LAK + Boltzmann transport with a constant mean free path run on hexagonal SrTl2 in P6_3/mmc, no. 194, r2SCAN structure (remark: not checked against measurements) finished: transverse orbital magnetoresistance Δρ/ρ (averaged over three axes, with field times mean free path at 100 T nm) = 5.3 %, transverse orbital magnetoresistance Δρ/ρ (averaged over three axes, with field times mean free path at 1000 T nm) = 150 %, longitudinal orbital magnetoresistance Δρ/ρ (averaged over three axes, with field times mean free path at 100 T nm) = 2.3 %, longitudinal orbital magnetoresistance Δρ/ρ (averaged over three axes, with field times mean free path at 1000 T nm) = 25 %
r2SCAN + Boltzmann transport with a constant mean free path run on hexagonal CaHgPb in P6_3/mmc, no. 194, r2SCAN structure (remark: not checked against measurements) finished: transverse orbital magnetoresistance Δρ/ρ (averaged over three axes, with field times mean free path at 100 T nm) = 2.7 %, transverse orbital magnetoresistance Δρ/ρ (averaged over three axes, with field times mean free path at 1000 T nm) = 56 %, longitudinal orbital magnetoresistance Δρ/ρ (averaged over three axes, with field times mean free path at 100 T nm) = 0.67 %, longitudinal orbital magnetoresistance Δρ/ρ (averaged over three axes, with field times mean free path at 1000 T nm) = 10 %
PBEsol + Boltzmann transport with a constant mean free path run on monoclinic Hf2NiP in P2_1/m, no. 11, r2SCAN structure, axes b < a < c (remark: not checked against measurements) finished: transverse orbital magnetoresistance Δρ/ρ (averaged over three axes, with field times mean free path at 100 T nm) = 1.5 %, transverse orbital magnetoresistance Δρ/ρ (averaged over three axes, with field times mean free path at 1000 T nm) = 43 %, longitudinal orbital magnetoresistance Δρ/ρ (averaged over three axes, with field times mean free path at 100 T nm) = 0.82 %, longitudinal orbital magnetoresistance Δρ/ρ (averaged over three axes, with field times mean free path at 1000 T nm) = 19 %
PBEsol + Boltzmann transport with a constant mean free path run on rhombohedral Al9Sr5 in R-3m, no. 166, r2SCAN structure (remark: not checked against measurements) finished: transverse orbital magnetoresistance Δρ/ρ (averaged over three axes, with field times mean free path at 100 T nm) = 3.8 %, transverse orbital magnetoresistance Δρ/ρ (averaged over three axes, with field times mean free path at 1000 T nm) = 110 %, longitudinal orbital magnetoresistance Δρ/ρ (averaged over three axes, with field times mean free path at 100 T nm) = 2.1 %, longitudinal orbital magnetoresistance Δρ/ρ (averaged over three axes, with field times mean free path at 1000 T nm) = 33 %
r2SCAN + Boltzmann transport with a constant mean free path run on tetragonal Hf2Ni2Sn in P4_2/mnm, no. 136, r2SCAN structure (remark: not checked against measurements) finished: transverse orbital magnetoresistance Δρ/ρ (averaged over three axes, with field times mean free path at 100 T nm) = 2.5 %, transverse orbital magnetoresistance Δρ/ρ (averaged over three axes, with field times mean free path at 1000 T nm) = 67 %, longitudinal orbital magnetoresistance Δρ/ρ (averaged over three axes, with field times mean free path at 100 T nm) = 0.93 %, longitudinal orbital magnetoresistance Δρ/ρ (averaged over three axes, with field times mean free path at 1000 T nm) = 18 %
LAK + Boltzmann transport with a constant mean free path run on orthorhombic Cd2PdSr in Cmcm, no. 63, r2SCAN structure, axes a < c < b (remark: not checked against measurements) finished: transverse orbital magnetoresistance Δρ/ρ (averaged over three axes, with field times mean free path at 100 T nm) = 2.8 %, transverse orbital magnetoresistance Δρ/ρ (averaged over three axes, with field times mean free path at 1000 T nm) = 64 %, longitudinal orbital magnetoresistance Δρ/ρ (averaged over three axes, with field times mean free path at 100 T nm) = 1.1 %, longitudinal orbital magnetoresistance Δρ/ρ (averaged over three axes, with field times mean free path at 1000 T nm) = 20 %
r2SCAN + Boltzmann transport with a constant mean free path run on tetragonal Re4Si2Y in P4_2/mnm, no. 136, r2SCAN structure (remark: not checked against measurements) finished: transverse orbital magnetoresistance Δρ/ρ (averaged over three axes, with field times mean free path at 100 T nm) = 1.3 %, transverse orbital magnetoresistance Δρ/ρ (averaged over three axes, with field times mean free path at 1000 T nm) = 43 %, longitudinal orbital magnetoresistance Δρ/ρ (averaged over three axes, with field times mean free path at 100 T nm) = 0.67 %, longitudinal orbital magnetoresistance Δρ/ρ (averaged over three axes, with field times mean free path at 1000 T nm) = 18 %
PBEsol + Boltzmann transport with a constant mean free path run on Sc3TlC in Pm-3m, r2SCAN structure (remark: not checked against measurements; its Fermi surface is small, so slight doping could change this greatly) finished: transverse orbital magnetoresistance Δρ/ρ (averaged over three axes, with field times mean free path at 100 T nm) = 6.5 %, transverse orbital magnetoresistance Δρ/ρ (averaged over three axes, with field times mean free path at 1000 T nm) = 190 %, longitudinal orbital magnetoresistance Δρ/ρ (averaged over three axes, with field times mean free path at 100 T nm) = 1.4 %, longitudinal orbital magnetoresistance Δρ/ρ (averaged over three axes, with field times mean free path at 1000 T nm) = 9.3 %
r2SCAN + Boltzmann transport with a constant mean free path run on hexagonal BLuNi4 in P6/mmm, no. 191, r2SCAN structure (remark: not checked against measurements) finished: transverse orbital magnetoresistance Δρ/ρ (averaged over three axes, with field times mean free path at 100 T nm) = 3.0 %, transverse orbital magnetoresistance Δρ/ρ (averaged over three axes, with field times mean free path at 1000 T nm) = 58 %, longitudinal orbital magnetoresistance Δρ/ρ (averaged over three axes, with field times mean free path at 100 T nm) = 1.7 %, longitudinal orbital magnetoresistance Δρ/ρ (averaged over three axes, with field times mean free path at 1000 T nm) = 28 %
LAK + Boltzmann transport with a constant mean free path run on D022 tantalum trialuminide, r2SCAN structure (remark: not checked against measurements) finished: transverse orbital magnetoresistance Δρ/ρ (averaged over three axes, with field times mean free path at 100 T nm) = 2.9 %, transverse orbital magnetoresistance Δρ/ρ (averaged over three axes, with field times mean free path at 1000 T nm) = 99 %, longitudinal orbital magnetoresistance Δρ/ρ (averaged over three axes, with field times mean free path at 100 T nm) = 0.80 %, longitudinal orbital magnetoresistance Δρ/ρ (averaged over three axes, with field times mean free path at 1000 T nm) = 9.6 %
PBEsol + Boltzmann transport with a constant mean free path run on tetragonal Au2Sc2Sn in P4/mbm, no. 127, r2SCAN structure (remark: not checked against measurements) finished: transverse orbital magnetoresistance Δρ/ρ (averaged over three axes, with field times mean free path at 100 T nm) = 1.3 %, transverse orbital magnetoresistance Δρ/ρ (averaged over three axes, with field times mean free path at 1000 T nm) = 42 %, longitudinal orbital magnetoresistance Δρ/ρ (averaged over three axes, with field times mean free path at 100 T nm) = 0.70 %, longitudinal orbital magnetoresistance Δρ/ρ (averaged over three axes, with field times mean free path at 1000 T nm) = 14 %
LAK + Boltzmann transport with a constant mean free path run on hexagonal ReSiTa in P-62m, no. 189, r2SCAN structure (remark: not checked against measurements) finished: transverse orbital magnetoresistance Δρ/ρ (averaged over three axes, with field times mean free path at 100 T nm) = 2.2 %, transverse orbital magnetoresistance Δρ/ρ (averaged over three axes, with field times mean free path at 1000 T nm) = 46 %, longitudinal orbital magnetoresistance Δρ/ρ (averaged over three axes, with field times mean free path at 100 T nm) = 1.0 %, longitudinal orbital magnetoresistance Δρ/ρ (averaged over three axes, with field times mean free path at 1000 T nm) = 16 %
r2SCAN + Boltzmann transport with a constant mean free path run on BaAu2Sb2 in P21/m, r2SCAN structure, axes b < a < c (remark: not checked against measurements; without dispersion, so weakly bound layers or chains may lie too far apart) finished: transverse orbital magnetoresistance Δρ/ρ (averaged over three axes, with field times mean free path at 100 T nm) = 3.4 %, transverse orbital magnetoresistance Δρ/ρ (averaged over three axes, with field times mean free path at 1000 T nm) = 79 %, longitudinal orbital magnetoresistance Δρ/ρ (averaged over three axes, with field times mean free path at 100 T nm) = 1.3 %, longitudinal orbital magnetoresistance Δρ/ρ (averaged over three axes, with field times mean free path at 1000 T nm) = 24 %
r2SCAN + Boltzmann transport with a constant mean free path run on orthorhombic copper(II) telluride, r2SCAN structure, axes a < b < c (remark: not checked against measurements; without dispersion, so weakly bound layers or chains may lie too far apart; the lattice has imaginary phonons at 295 K in one or more functionals) finished: transverse orbital magnetoresistance Δρ/ρ (averaged over three axes, with field times mean free path at 100 T nm) = 1.1 %, transverse orbital magnetoresistance Δρ/ρ (averaged over three axes, with field times mean free path at 1000 T nm) = 34 %, longitudinal orbital magnetoresistance Δρ/ρ (averaged over three axes, with field times mean free path at 100 T nm) = 0.96 %, longitudinal orbital magnetoresistance Δρ/ρ (averaged over three axes, with field times mean free path at 1000 T nm) = 19 %
PBEsol + Boltzmann transport with a constant mean free path run on Zr5Rh2In4 in Pbam, r2SCAN structure, axes c < a < b (remark: not checked against measurements) finished: transverse orbital magnetoresistance Δρ/ρ (averaged over three axes, with field times mean free path at 100 T nm) = 5.0 %, transverse orbital magnetoresistance Δρ/ρ (averaged over three axes, with field times mean free path at 1000 T nm) = 130 %, longitudinal orbital magnetoresistance Δρ/ρ (averaged over three axes, with field times mean free path at 100 T nm) = 1.8 %, longitudinal orbital magnetoresistance Δρ/ρ (averaged over three axes, with field times mean free path at 1000 T nm) = 25 %
PBEsol + Boltzmann transport with a constant mean free path run on orthorhombic Cu4Na3S4 in Pbam, no. 55, r2SCAN structure, axes c < a < b (remark: not checked against measurements) finished: transverse orbital magnetoresistance Δρ/ρ (averaged over three axes, with field times mean free path at 100 T nm) = 1.4 %, transverse orbital magnetoresistance Δρ/ρ (averaged over three axes, with field times mean free path at 1000 T nm) = 48 %, longitudinal orbital magnetoresistance Δρ/ρ (averaged over three axes, with field times mean free path at 100 T nm) = 0.78 %, longitudinal orbital magnetoresistance Δρ/ρ (averaged over three axes, with field times mean free path at 1000 T nm) = 19 %
PBEsol + Boltzmann transport with a constant mean free path run on cubic CRh3Sc in Pm-3m, no. 221, r2SCAN structure (remark: not checked against measurements; its Fermi surface is small, so slight doping could change this greatly) finished: transverse orbital magnetoresistance Δρ/ρ (averaged over three axes, with field times mean free path at 100 T nm) = 3.7 %, transverse orbital magnetoresistance Δρ/ρ (averaged over three axes, with field times mean free path at 1000 T nm) = 120 %, longitudinal orbital magnetoresistance Δρ/ρ (averaged over three axes, with field times mean free path at 100 T nm) = 1.1 %, longitudinal orbital magnetoresistance Δρ/ρ (averaged over three axes, with field times mean free path at 1000 T nm) = 11 %
r2SCAN + Boltzmann transport with a constant mean free path run on B20 rhodium silicide, r2SCAN structure (remark: not checked against measurements) finished: transverse orbital magnetoresistance Δρ/ρ (averaged over three axes, with field times mean free path at 100 T nm) = 1.7 %, transverse orbital magnetoresistance Δρ/ρ (averaged over three axes, with field times mean free path at 1000 T nm) = 66 %, longitudinal orbital magnetoresistance Δρ/ρ (averaged over three axes, with field times mean free path at 100 T nm) = 0.32 %, longitudinal orbital magnetoresistance Δρ/ρ (averaged over three axes, with field times mean free path at 1000 T nm) = 5.7 %
HSE06 + Boltzmann transport with a constant mean free path run on cubic GeNi2Zn3 in Fd-3m, no. 227, r2SCAN structure (remark: not checked against measurements) finished: transverse orbital magnetoresistance Δρ/ρ (averaged over three axes, with field times mean free path at 100 T nm) = 3.9 %, transverse orbital magnetoresistance Δρ/ρ (averaged over three axes, with field times mean free path at 1000 T nm) = 56 %, longitudinal orbital magnetoresistance Δρ/ρ (averaged over three axes, with field times mean free path at 100 T nm) = 2.4 %, longitudinal orbital magnetoresistance Δρ/ρ (averaged over three axes, with field times mean free path at 1000 T nm) = 38 %
PBEsol + Boltzmann transport with a constant mean free path run on rhombohedral KS2Zr in R-3m, no. 166, r2SCAN structure (remark: not checked against measurements; the lattice has imaginary phonons at 295 K in one or more functionals) finished: transverse orbital magnetoresistance Δρ/ρ (averaged over three axes, with field times mean free path at 100 T nm) = 0.28 %, transverse orbital magnetoresistance Δρ/ρ (averaged over three axes, with field times mean free path at 1000 T nm) = 19 %, longitudinal orbital magnetoresistance Δρ/ρ (averaged over three axes, with field times mean free path at 100 T nm) = 0.089 %, longitudinal orbital magnetoresistance Δρ/ρ (averaged over three axes, with field times mean free path at 1000 T nm) = 6.6 %
r2SCAN + SOC + Boltzmann transport with a constant mean free path run on orthorhombic Rh3Sn5Y2 in Cmc2_1, no. 36, r2SCAN structure, axes a < c < b (remark: not checked against measurements) finished: transverse orbital magnetoresistance Δρ/ρ (averaged over three axes, with field times mean free path at 100 T nm) = 4.1 %, transverse orbital magnetoresistance Δρ/ρ (averaged over three axes, with field times mean free path at 1000 T nm) = 85 %, longitudinal orbital magnetoresistance Δρ/ρ (averaged over three axes, with field times mean free path at 100 T nm) = 1.3 %, longitudinal orbital magnetoresistance Δρ/ρ (averaged over three axes, with field times mean free path at 1000 T nm) = 21 %
HSE06 + Boltzmann transport with a constant mean free path run on hexagonal Sc5Sn3 in P6_3/mcm, no. 193, r2SCAN structure (remark: not checked against measurements) finished: transverse orbital magnetoresistance Δρ/ρ (averaged over three axes, with field times mean free path at 100 T nm) = 2.0 %, transverse orbital magnetoresistance Δρ/ρ (averaged over three axes, with field times mean free path at 1000 T nm) = 56 %, longitudinal orbital magnetoresistance Δρ/ρ (averaged over three axes, with field times mean free path at 100 T nm) = 0.75 %, longitudinal orbital magnetoresistance Δρ/ρ (averaged over three axes, with field times mean free path at 1000 T nm) = 18 %
r2SCAN + Boltzmann transport with a constant mean free path run on hexagonal MoNiP in P-62m, no. 189, r2SCAN structure (remark: not checked against measurements) finished: transverse orbital magnetoresistance Δρ/ρ (averaged over three axes, with field times mean free path at 100 T nm) = 0.80 %, transverse orbital magnetoresistance Δρ/ρ (averaged over three axes, with field times mean free path at 1000 T nm) = 23 %, longitudinal orbital magnetoresistance Δρ/ρ (averaged over three axes, with field times mean free path at 100 T nm) = 0.25 %, longitudinal orbital magnetoresistance Δρ/ρ (averaged over three axes, with field times mean free path at 1000 T nm) = 5.2 %
r2SCAN + Boltzmann transport with a constant mean free path run on tetragonal BaPd2Sb2 in I4/mmm, no. 139, r2SCAN structure (remark: not checked against measurements; without dispersion, so weakly bound layers or chains may lie too far apart) finished: transverse orbital magnetoresistance Δρ/ρ (averaged over three axes, with field times mean free path at 100 T nm) = 0.77 %, transverse orbital magnetoresistance Δρ/ρ (averaged over three axes, with field times mean free path at 1000 T nm) = 24 %, longitudinal orbital magnetoresistance Δρ/ρ (averaged over three axes, with field times mean free path at 100 T nm) = 0.18 %, longitudinal orbital magnetoresistance Δρ/ρ (averaged over three axes, with field times mean free path at 1000 T nm) = 7.2 %